First-principles data

- tetragonal K2GeF2Cl4 (I4/mmm): DFT-r2SCAN ρ 2.624 g/cc, mean distance to the closest neighbouring atom 2.354 Å, cell parameter a 6.875 Å, lattice parameter c 8.852 Å, average distance from the K site to its 12 nearest neighbors 3.347 Å
- orthorhombic ordered Mg2Zn0.5Hg1.5La (Amm2): DFT-PBEsol ρ 7.180 g/cc, mean distance to the closest neighbouring atom 2.875 Å, cell parameter a 6.213 Å, b 6.219 Å, lattice parameter c 12.48 Å, mean interatomic distance between zinc and its 5 nearest neighbouring atoms 2.754 Å
- TiW2O8 (C2/m): rVV10 (remark: doubtful) ρ 5.864 g/cc, lattice parameter c 5.628 Å
- hexagonal Au3In (P63/mmc): DFT-r2SCAN ρ 15.95 g/cc, mean distance to the closest neighbouring atom 2.948 Å, cell parameter a 5.950 Å, lattice parameter c 4.793 Å, average distance from the Au site to its 12 nearest neighbors 2.962 Å
- monoclinic TaTi2Mo3Al2 (C2): DFT-r2SCAN ρ 8.089 g/cc, mean distance to the closest neighbouring atom 2.559 Å, cell parameter a 7.058 Å, b 7.087 Å, lattice parameter c 5.077 Å, β angle of the conventional unit cell 90.56 deg
- orthorhombic GeV3C3Sn (Amm2): DFT-PBEsol ρ 5.466 g/cc, mean distance to the closest neighbouring atom 2.030 Å, cell parameter a 3.284 Å, b 6.998 Å, lattice parameter c 10.05 Å, first-shell ⟨d⟩ at the V site 1.934 Å
- rhombohedral In2Au3P5 (R3m): DFT-PBEsol ρ 7.218 g/cc, mean distance to the closest neighbouring atom 2.415 Å, cell parameter a 4.001 Å, lattice parameter c 48.57 Å, average distance from the P site to its 4 nearest neighbors 2.447 Å
- Rh6ZnGaSn4 (P6/mmm): DFT-PBEsol ρ 9.189 g/cc, mean distance to the closest neighbouring atom 2.674 Å, cell parameter a 5.462 Å, lattice parameter c 8.586 Å, average distance from the Rh site to its 10 nearest neighbors 2.704 Å
- Sr2CaAg (P4mm): DFT-r2SCAN ρ 3.440 g/cc, mean distance to the closest neighbouring atom 3.447 Å, cell parameter a 3.928 Å, lattice parameter c 10.11 Å, average distance from the Ag site to its 8 nearest neighbors 3.317 Å
- tetragonal AuSn2In (I-4m2): DFT-r2SCAN ρ 9.496 g/cc, mean distance to the closest neighbouring atom 3.191 Å, cell parameter a 4.740 Å, lattice parameter c 8.548 Å, average distance from the Sn site to its 12 nearest neighbors 3.245 Å
- Al3InNP3 (Cm): DFT-r2SCAN ρ 3.330 g/cc, mean distance to the closest neighbouring atom 2.161 Å, cell parameter a 12.37 Å, b 3.800 Å, lattice parameter c 6.519 Å, β angle of the conventional unit cell 99.85 deg
- hexagonal SrRuZn (P-6m2): DFT-r2SCAN ρ 6.156 g/cc, mean distance to the closest neighbouring atom 2.737 Å, cell parameter a 4.266 Å, lattice parameter c 4.348 Å, average distance from the Ru site to its 3 nearest neighbors 2.463 Å
- trigonal Hg5MnSe2Te4 (P3m1): DFT-r2SCAN (remark: not the ground state) ρ 7.265 g/cc, mean distance to the closest neighbouring atom 2.734 Å, cell parameter a 4.539 Å, lattice parameter c 22.11 Å, average distance from the Mn site to its 4 nearest neighbors 2.744 Å
- MnF3 (Pm-3m): DFT-r2SCAN ρ 3.321 g/cc, mean distance to the closest neighbouring atom 1.913 Å, cell parameter a 3.825 Å, average distance from the Mn site to its 6 nearest neighbors 1.913 Å; vs experimental value: MnF3 (triclinic, distorted rhombohedral, P-1): density 3.66 g/cm³ (powder, X-ray diffraction)
- cubic LiTiPdIn (F-43m): DFT-r2SCAN ρ 7.215 g/cc, mean distance to the closest neighbouring atom 2.743 Å, cell parameter a 6.334 Å, average distance from the In site to its 8 nearest neighbors 2.743 Å
- IrGe2 (Pnnm): DFT-r2SCAN ρ 10.90 g/cc, mean distance to the closest neighbouring atom 2.493 Å, cell parameter a 5.867 Å, b 6.042 Å, lattice parameter c 2.901 Å, average distance from the Ir site to its 6 nearest neighbors 2.500 Å
- tetragonal GaBi (P4/nmm): DFT-PBEsol ρ 9.022 g/cc, mean distance to the closest neighbouring atom 2.952 Å, cell parameter a 4.669 Å, lattice parameter c 4.705 Å, average distance from the Ga site to its 12 nearest neighbors 3.325 Å
- tetragonal LuSbTe (I4/mmm): DFT-PBEsol ρ 8.958 g/cc, mean distance to the closest neighbouring atom 3.040 Å, cell parameter a 4.169 Å, lattice parameter c 18.10 Å, average distance from the Te site to its 5 nearest neighbors 3.089 Å
- tetragonal ordered Mg0.5Hg0.5Te (P-4m2): DFT-r2SCAN ρ 5.758 g/cc, mean distance to the closest neighbouring atom 2.810 Å, mean interatomic distance between mercury and its 4 nearest neighbouring atoms 2.849 Å, mean interatomic distance between magnesium and its 4 nearest neighbouring atoms 2.797 Å
- tetragonal MnWV4 (I-4m2): DFT-r2SCAN ρ 8.814 g/cc, mean distance to the closest neighbouring atom 2.584 Å, mean interatomic distance between tungsten and its 16 nearest neighbouring atoms 2.906 Å, mean interatomic distance between manganese and its 16 nearest neighbouring atoms 2.908 Å
- tetragonal BaSr2Mg (P4/mmm): DFT-PBEsol ρ 3.064 g/cc, mean distance to the closest neighbouring atom 3.727 Å, cell parameter a 4.158 Å, lattice parameter c 10.56 Å, average distance from the Mg site to its 8 nearest neighbors 3.583 Å
- monoclinic ordered Na0.5Li1.5BeTeS (Cm): DFT-HSE06 ρ 3.269 g/cc, mean distance to the closest neighbouring atom 2.371 Å, cell parameter a 12.55 Å, b 5.696 Å, lattice parameter c 6.179 Å, β angle of the conventional unit cell 118.8 deg
- cubic TiTaWRh (F-43m): DFT-r2SCAN ρ 13.60 g/cc, mean distance to the closest neighbouring atom 2.734 Å, cell parameter a 6.315 Å, average distance from the W site to its 8 nearest neighbors 2.734 Å
- hexagonal HfSi2 (P6222): DFT-r2SCAN ρ 8.116 g/cc, mean distance to the closest neighbouring atom 2.669 Å, cell parameter a 4.933 Å, lattice parameter c 6.836 Å, average distance from the Hf site to its 10 nearest neighbors 2.791 Å; vs experimental value: HfSi2 (orthorhombic, Cmcm): density 8.03 g/cm³ (theoretical (X-ray) density)
- tetragonal Sc2FePd (P4/mmm): DFT-r2SCAN ρ 6.440 g/cc, mean distance to the closest neighbouring atom 2.732 Å, cell parameter a 3.193 Å, lattice parameter c 6.377 Å, average distance from the Fe site to its 8 nearest neighbors 2.699 Å
- hexagonal Sc2Se (P63mc): DFT-r2SCAN ρ 4.121 g/cc, mean distance to the closest neighbouring atom 2.688 Å, cell parameter a 3.637 Å, lattice parameter c 11.88 Å, average distance from the Se site to its 6 nearest neighbors 2.689 Å
- VCo3S4 (P-43m): DFT-r2SCAN ρ 4.459 g/cc, mean distance to the closest neighbouring atom 2.200 Å, cell parameter a 5.099 Å, average distance from the S site to its 4 nearest neighbors 2.203 Å
- cubic MgScZn2 (Fm-3m): DFT-r2SCAN ρ 4.756 g/cc, mean distance to the closest neighbouring atom 2.831 Å, cell parameter a 6.537 Å, average distance from the Zn site to its 8 nearest neighbors 2.831 Å
- tetragonal Ga2NAs (P-4m2): DFT-r2SCAN ρ 5.747 g/cc, mean distance to the closest neighbouring atom 2.141 Å, cell parameter a 3.610 Å, lattice parameter c 5.065 Å, average distance from the N site to its 4 nearest neighbors 2.067 Å
- rhombohedral CdIn2SnO6 (R-3): DFT-r2SCAN ρ 6.860 g/cc, mean distance to the closest neighbouring atom 2.106 Å, cell parameter a 5.612 Å, lattice parameter c 14.82 Å, average distance from the Sn site to its 6 nearest neighbors 2.077 Å
- cubic H (Pa-3), under 3 GPa pressure: HSE06+D3 (remark: doubtful: the pseudopotential, basis or grid may have caused an error) ρ 0.246 g/cc; vs experimental value: H2 (hcp, P63/mmc) at ambient pressure: density 0.088 g/cm³ (4 K)
- tetragonal Ba4Bi2O (I4mm): DFT-r2SCAN ρ 6.159 g/cc, mean distance to the closest neighbouring atom 3.054 Å, cell parameter a 5.292 Å, lattice parameter c 18.94 Å, first-shell ⟨d⟩ at the Ba site 3.557 Å